Q: What does DFT (r2SCAN) give for interstitially incorporated Sn in amorphous TiO₂ (net charge +2, mean of per-cell minimum-energy sites) (remark: this method missed its lab check; a learned potential made the glass)?
A: The distance from Sn to its nearest atom is 2.15 Å.